Na2TiMoO6 (space group R3, #146), biaxial ε_∥ = -3%, (0001) plane by rev-vdW-DF2 -> mean electron mass 1.12 m_e
ordered Sn0.25Ge0.25Si0.5O2 (space group Pmmm, #47) by GGA-PBEsol -> mean electron mass 0.29 m_e
39R-SiC, +2.25% strain along [0001], no Poisson relaxation by GGA-PBEsol -> mean electron mass 0.49 m_e; vs observed: unstrained SiC (α, wurtzite, P63mc): electron mass 0.6 m_e
ordered Mo0.25W0.75S2 (space group Imm2, #44), biaxial ε_∥ = -0.8%, (001) plane by PBE+D3(BJ) (remark: doubtful) -> mean electron mass 0.52 m_e